Simulation summary

At the harmonic transition-state theory on RPBE//rev-vdW-DF2 level, the surface step CHCCHCHCC* + O* → CCCHCHCC* + OH* on the (110) face of molybdenum shows a log10 of the forward rate constant in s⁻¹ (200 °C, per site at unit coverages) of -5.9, a log10 of the forward rate constant in s⁻¹ (300 °C, per site at unit coverages) of -2.6, a log10 of the forward rate constant in s⁻¹ (400 °C, per site at unit coverages) of -0.2 and a log10 of the backward rate constant in s⁻¹ (300 °C, per site at unit coverages) of 7.7.

According to HSE06 (relaxed in HSE06), hydrogen interstitial in melt-quenched amorphous InGaZnO4 (270 K/ps) (averaged across samples, EF at the CBM, relative to half the H2 energy) (remark: a learned potential made the glass; the activation energy is too high, to judge by measurements) has a lowest formation energy plus long-range migration barrier (charge +1) of 0.29 eV.

At the r2SCAN+rVV10//rev-vdW-DF2 level, N2H4* → NH2NH* + H* on Rh(111) precovered with 2.0 CH2CHCH2/nm² (slab area 1.01 × 10⁻¹⁴ cm² per cell) (remark: not checked against measurements; the slab's lower magnetic state isn't used) shows a reaction energy (each species adsorbed separately) of -0.59 eV.

At the r2SCAN+rVV10 level, the reaction Si-CH3 + NH3 → Si-NH2 + CH4 of one molecule with one Si-CH3 bond in organosilicate glass (SiCOH) with CH3/Si = 1/3 (Si30C10O55H30 model) (final state of the reaction at one representative bond, initial d(Si–C) = 1.83 Å, attacked Si bound to 3 O + 1 C, leaving C to 3 H + 1 Si, initial angles to the bond at C = 110°, 111°, 111°) (remark: the glass is a bond-switching model) shows a Bader charge of the attacked Si of 3.23 e and a Bader charge of the molecule's N of -1.66 e.

At the transition-state theory on optB88-vdW//r2SCAN+rVV10 level, methoxo(methyl)bis(methylcyclopentadienyl)hafnium adsorbed on a full inhibitor layer of acetic acid (bound by AcOH → C2H3O2* + ½ H2; 7.4 per nm²) on W (110), bare (1.48 nm² supercell, gas pressure 10 Pa) (remark: not checked against measurements; its electronic state is in doubt; with estimated vibrations) shows a log10 of the equilibrium fractional coverage by the intact molecule, ignoring reactions (250 °C) of -8.0.

At the r2SCAN level, H interstitial in amorphous In-Ga-Zn-O (In:Ga:Zn = 2:1:1) (171-atom model no. 4, EF = E_CBM, chemical potential from ½H2) (remark: a learned potential made the glass; not checked against measurements; includes a lasting rearrangement of the glass) shows a formation energy at the most stable site (charge -1, as a hydroxyl beside two trapped electrons) of 0.38 eV.

At the r2SCAN+rVV10 level, Y on As's site in monoclinic As2Se3 (P21/c) (on the 4e site with 3 Se neighbours at a mean 2.42 Å) shows a Bader charge of the Y atom (defect charge +2) of 1.94 e and a Bader charge of the Y atom (defect charge 0) of 1.92 e.

According to r2SCAN-D4/SMD//B3LYP-D4, the aqueous cleavage of the Ge-O bond of GeCl3-OGeH3 (a cluster model of GeO2) by H2O2 (keeping its O-O bond) (3 further explicit waters, etchant at 1 mol/L, associative path) (remark: this method missed its lab check) has a Gibbs energy of the third intermediate relative to the separated reactants (adduct, 25 °C) of 32.0 kJ/mol, a Gibbs energy of the fourth transition state relative to the separated reactants (Ge-O forms, 25 °C) of 41.3 kJ/mol, a Gibbs energy of the fourth intermediate relative to the separated reactants (adduct, 25 °C) of 27.7 kJ/mol, a Gibbs energy of the fifth intermediate relative to the separated reactants (adduct, 25 °C) of 37.7 kJ/mol, a Gibbs energy of the sixth intermediate relative to the separated reactants (adduct, 25 °C) of 22.2 kJ/mol and a Gibbs energy of the seventh transition state relative to the separated reactants (Ge-O breaks, 25 °C) of 42.7 kJ/mol.

At the r2SCAN+rVV10 level, a surface Ni atom (bonded to 6 Al and 4 Ni, and to O of the adsorbate; 0.2 Å below the adsorbate-free surface's top heavy atom) beside reacted O3 (split into 3 × O (on Al and Ni)) on clean (110) surface of NiAl (coverage 1.08 × 10¹⁴ cm⁻²) (remark: other products may be lower) shows a shortest bond length Ni-Al of 2.36 Å, a longest bond length Ni-Al of 2.76 Å, a shortest bond length Ni-Ni of 2.62 Å, a longest bond length Ni-Ni of 2.97 Å and a bond length Ni-O (to the adsorbate) of 1.94 Å.

According to optB88-vdW//r2SCAN+rVV10, the reaction C4H12NOSi* + H2O → C4H13NOSi + OH* at a full inhibitor layer of bis(dimethylamino)dimethylsilane (bound by SiMe2(NMe2)2 + H* → SiC4H12N* + C2H7N; 1.8 per nm²) on amorphous Al2O3 with 7.2 OH per nm² (1.11 nm² cell) (remark: r2SCAN+rVV10 missed its lab check on layers' densities and losses; one patch of a glass that a learned potential made; the slab has a lower form) has an activation barrier (from the adsorbed state) of 1.18 eV, a transition-state energy (relative to the separated reactants) of 0.41 eV, a reaction energy (from the separated reactants to the adsorbed products) of 0.39 eV, a reaction energy (from the separated reactants to the separated products) of 1.17 eV and a desorption energy of the gaseous product of 0.78 eV.

According to ωB97M-V//ωB97X-D3(BJ), gaseous HfCl(NH3) (name: amminechlorohafnium) has a ground-state spin multiplicity of 2.

According to r2SCAN, an O atom (bonded to 1 In and 3 Zn; 3.27 Å from the defect) at an O vacancy (charge 0; the missing O was bonded to 4 Zn; nearest metals Zn at 1.5 Å, Zn at 1.8 Å, Zn at 1.9 Å, Zn at 3.2 Å and Zn at 3.3 Å) in amorphous In-Ga-Zn oxide (In:Ga:Zn = 1:1:4) (remark: not checked against measurements; a learned potential made the glass; with the core hole its sign may differ) has an initial-state O 1s binding-energy shift (relative to its element's mean in the defect-free film) of -0.27 eV and an initial-state O 1s binding-energy shift (relative to the same atom without the defect) of -0.15 eV.

According to r2SCAN+rVV10, layered hexagonal (held flat) Ga0.75Sc0.25N with B on 2.08% of the cation sites (stress-free, one quasi-random Ga35Sc12BN48 cell) has an effective coordination number of N of 3.7 and a mean bond length of N of 1.972 Å.

According to transition-state theory on r2SCAN+rVV10, the reaction Ru(tmm)(CO)3 → Ru(tmm)(CO)2* + CO (Ru(tmm)(CO)3 = tricarbonyl(trimethylenemethane)ruthenium) at a full inhibitor layer of (dimethylamino)trimethylsilane (bound by SiMe3(NMe2) + H* → SiC3H9* + C2H7N; 2.5 per nm²), less one molecule per cell, on disordered RuO2 layer on Ru(0001), with 3.8 OH per nm² (a model of ruthenium's native oxide) (1.57 nm² supercell, gas pressure 10 Pa) (remark: not checked against measurements; from a constrained structure, not a true saddle; one patch of a glass that a learned potential made; the true top may be higher; with estimated vibrations) has a Arrhenius activation energy of the reaction from the adsorbed state (250 °C) of 1.10 eV, a log10 of the prefactor of the reaction from the adsorbed state in s⁻¹ (250 °C) of 13.1, a log10 of the rate constant of the reaction from the adsorbed state in s⁻¹ (250 °C) of 2.5 and a log10 of the reaction probability per collision (250 °C) of -9.0.

According to non-spin-polarized r2SCAN+rVV10//rev-vdW-DF2 in VASP, the reaction cyclo[CH2CH2CH2CH2CH]* → cyclo[CH2CH2CH2CHCH]* + H* on NiSi(111) (remark: the same calculation in rev-vdW-DF2 missed its lab check; these minima needn't be the lowest) has a forward barrier from the local minimum just before the transition state of 1.336 eV and a reverse barrier from the local minimum just after the transition state of 0.191 eV.

At the RPBE//rev-vdW-DF2 level, the AlH3Cl* → AlH3* + Cl* step on the Al-terminated γ-TiAl(110) slab (remark: a bond is so stretched that an adsorbate may be little more than its pieces; the saddle has no imaginary mode on a rigid slab) shows an activation barrier from the adsorbed reactant of 0.79 eV.

At the a collision-limit estimate on ωB97M-V//PBE0-D3(BJ) with Lindemann falloff level, the gas-phase reaction cyclo[C(C(CH3)2)CHCHC(CH2)CHCH] → cyclo[C(C(CH2)(CH3))CHCHC(CH2)CHCH] + H (remark: not checked against measurements) shows a log10 of an upper bound on the rate constant in s⁻¹ (300 °C, in 100 Pa of N2) of -8.2.

At the r2SCAN+rVV10 level, Ni-doped, O-deficient tetragonal ZrO2 (P42/nmc) with Ni on 3.12% of cation sites and compensating vacancies on 1.56% of O sites (0 GPa, Zr31NiO63 quasirandom supercell, single configuration) (remark: not checked against measurements) shows a shortest edge of the pseudocubic cell of 5.078 Å, a middle edge of the pseudocubic cell of 5.078 Å and a longest edge of the pseudocubic cell of 5.183 Å.

According to harmonic transition-state theory on optB88-vdW//rev-vdW-DF2, Nb(N(CH3)2)3* → Nb(N(CH3)2)2* + N(CH3)2* on the Si-terminated NbSi2(10-12) surface (remark: the same calculation in rev-vdW-DF2 missed its lab check on barriers; the surface itself rearranges; the barrier may be too low, as DFT didn't follow the whole path) has a log10 of the forward rate constant in s⁻¹ (200 °C) of 2.9, a log10 of the forward rate constant in s⁻¹ (300 °C) of 4.7, a log10 of the forward rate constant in s⁻¹ (400 °C) of 6.0 and a log10 of the backward rate constant in s⁻¹ (300 °C, per site at unit coverages) of 2.2.

At the LAK + Boltzmann transport with a constant mean free path level, B19′ ZrCu martensite (r2SCAN-relaxed structure, a < b < c) (remark: not checked against measurements; the lattice has imaginary phonons at 295 K in one or more functionals) shows a transverse orbital magnetoresistance Δρ/ρ (averaged over three axes, with field times mean free path at 100 T nm) of 1.2 %, a transverse orbital magnetoresistance Δρ/ρ (averaged over three axes, with field times mean free path at 1000 T nm) of 33 %, a longitudinal orbital magnetoresistance Δρ/ρ (averaged over three axes, with field times mean free path at 100 T nm) of 0.52 % and a longitudinal orbital magnetoresistance Δρ/ρ (averaged over three axes, with field times mean free path at 1000 T nm) of 11 %.

At the r2SCAN+rVV10 level, the band of the symmetric C-H stretch of CH2 bonded to C and N (one mode per cell) at the reacting site after the step O-H* + O-Hf(NEtMe)3* → (O)2Hf(NEtMe)2* + HNEtMe (earlier: Hf(NEtMe)4 binds at O-H and loses NEtMe as HNEtMe) on amorphous SiO2 with 4.1 OH/nm² (computational cell 1.5 nm² in area) (remark: not checked against measurements; one small patch, and a learned potential made the glass; the product may have lower forms) shows an infrared intensity (per cell, field normal to the surface) of 18 km/mol.

According to harmonic transition-state theory on RPBE//rev-vdW-DF2, the reaction CCC* → C2* + C* on Ru(0001) (remark: only an estimate, as no saddle converged) has a log10 of the forward rate constant in s⁻¹ (200 °C) of -1.3, a log10 of the forward rate constant in s⁻¹ (300 °C) of 1.2, a log10 of the forward rate constant in s⁻¹ (400 °C) of 3.0 and a log10 of the backward rate constant in s⁻¹ (300 °C, per site at unit coverages) of -0.9.

According to r2SCAN ΔSCF on r2SCAN+rVV10 geometries, a C atom (bonded to 2 H, N and C) of gaseous ethylmethylamine (HNEtMe) (isolated gas-phase molecule) has a core-level C 1s binding energy (from the vacuum level, calibrated to one measured line) of 291.32 eV, a core-level C 1s binding-energy shift (relative to C bonded to 4 H in gaseous CH4) of 0.48 eV, an initial-state part of the C 1s shift (relative to C bonded to 4 H in gaseous CH4) of 1.11 eV and a final-state (screening) part of the C 1s shift (relative to C bonded to 4 H in gaseous CH4) of -0.63 eV.

According to r2SCAN on PBEsol geometries, Ge_Ir at the 60° 1/2⟨110⟩ dislocation in Ir (Fm-3m) (b = 1/2⟨110⟩, line direction ⟨110⟩, slip plane (111), defect spacing of 8.1 Å along the line) (remark: this method missed its lab check in other metals) has a binding energy to the dislocation (positive if they attract) of 0.72 eV.

According to PBEsol on r2SCAN+rVV10 geometries, Y substituting for Hf at the 180° domain wall on (010) in ferroelectric orthorhombic (Pca2_1) Hf0.5Zr0.5O2 (with the tetragonal pattern kept and the polar layers in register, cations ordered in planes that alternate along c, at -2% biaxial strain across the polar axis, charge -1, defect at (0, 0, 0) of the non-polar parent's cell, one defect per 53 Å² of wall, wall moving with oxygen staying in its cation tetrahedron) (remark: not checked against measurements) has a barrier for the same area of wall without the defect of 0.130 eV.

According to RPBE, B2 MgAg (Pm-3m) has a lattice constant a of 3.380 Å. Measurements on it find a = 3.31 Å (β', powder, 295 K, slightly Ag-rich, 17.34 wt% Mg, X-ray diffraction).

At the PW6B95-D3(BJ)//ωB97X-D3(BJ) level, the homogeneous gas-phase silylation step Al(CH3)2Cl + SiH2Cl2 → Al(SiHCl2)(CH3)2 + HCl (remark: not checked against measurements) shows a reaction enthalpy at 298 K of 164.0 kJ/mol.

According to PBE0-D3(BJ)//ωB97X-D3(BJ), the gas-phase dissociative ionization e⁻ + ZrCl2(NMe2)2 → ZrCl2(NMe2)⁺ + NMe2 + 2 e⁻ (remark: not checked against measurements) has a thermochemical threshold energy at 0 K of 10.46 eV.

At the a collision-limit estimate on CCSD(T)//PBE0-D3(BJ) level, the gas-phase reaction WO(OEt)4 → WO(OEt)3 + OEt (remark: not checked against measurements) shows a log10 of an upper bound on the high-pressure rate constant in s⁻¹ (200 °C) of -20.6, a log10 of an upper bound on the high-pressure rate constant in s⁻¹ (300 °C) of -13.3 and a log10 of an upper bound on the high-pressure rate constant in s⁻¹ (400 °C) of -8.2.

At the B3LYP-D4/C-PCM level, the transition state in the aqueous cleavage of the Si-Cl bond of Si(OH)3-Cl by water (helped by HF) (3 further explicit waters, etchant at 1 mol/L, direct path with no adduct; at this point: Si-O forms, Si-Cl breaks and 2 H transfers) shows a Si-Cl distance (bond to the leaving group) of 2.140 Å, a magnitude of the imaginary frequency of 188 cm-1, a Si-O distance (forming bond) of 2.318 Å and an angle between the forming bond and the bond to the leaving group of 177 degrees.

According to optB86b-vdW, a bilayer of PtSSe (S-Pt-Se from the bottom) on H-MoTe2 midway between AbA BaC and AbA CbA stacking (stacking notation starts at the bottom, capitals mark anions, common in-plane lattice imposed on the layers) (remark: not checked against measurements; sensitive to the choice of valence shells) has an energy relative to AbA BaC stacking of 23.24 meV per unit cell and an interlayer spacing between the facing atomic planes of 3.215 Å.

At the r2SCAN+rVV10 level, a free-standing rutile (P42/mnm) TiO2(101) slab with 6 cation layers (2×1 in-plane cell, NH takes the place of 2 of the oxygen atoms per 50 Å² of each surface) (remark: not checked against measurements; these methods wrongly put other TiO2 phases below rutile) shows an energy relative to the bulk rutile (P42/mnm) phase and free NH3 and H2O at 0 K of 461.9 meV per cation.